Simulation summary

r²SCAN run on TlMnSe₂ in R3̄m finished: calculated band gap = 0.00 eV
r2SCAN+U run on BiCr₂AsO₆ in R3 finished: largest atomic moment = 2.36 μB, magnetisation = 0.00 T, lead of parallel spins over the best other order = -48.3 meV per magnetic atom